[BEEF-vdW] W2Ga2Al7, (010) film, about 12 Å thick (on the ordered crystal's own axes), with Pb for the outermost Ga: density of states within about 0.2 eV of the Fermi level = 0.455 states/eV per atom
[optB88-vdW] cubic MnTa(110) [Pm-3m], 10.7 Å thick: density of states within about 0.2 eV of the Fermi level = 0.882 states/eV per atom
[r2SCAN meta-GGA] tetragonal W5Ta3(110) [P4/mmm], 4.5 Å thick: density of states within about 0.2 eV of the Fermi level = 1.366 states/eV per atom
[r2SCAN-L] tetragonal Au4Nb [I4/m]: density of states within about 0.2 eV of the Fermi level = 0.920 states/eV per atom
[r2SCAN+SOC] hexagonal GaZnTi [P-6m2]: density of states within about 0.2 eV of the Fermi level = 0.394 states/eV per atom, mean Fermi velocity = 3.733 10⁵ m/s
[HSE06 hybrid DFT] hexagonal RuLaMg(10-10) [P-62m], 12.5 Å thick: density of states within about 0.2 eV of the Fermi level = 0.444 states/eV per atom
[HSE06 hybrid DFT] cubic GaCo4Se8(001) [F-43m], 10.0 Å thick: density of states within about 0.2 eV of the Fermi level = 0.253 states/eV per atom
[DFT-LDA] In3Ga2Te5 [I4/mmm], (100) surface, 8.6 Å film (remark: doubtful): density of states within about 0.2 eV of the Fermi level = 0.369 states/eV per atom